Simulation summary

Task: estimate the PBE0-1/3 result for Mg2CdZnO4 (I-42m) (+1.6% biaxial strain in the (001) plane).
Answer: calculated VBM–CBM gap 4.4 eV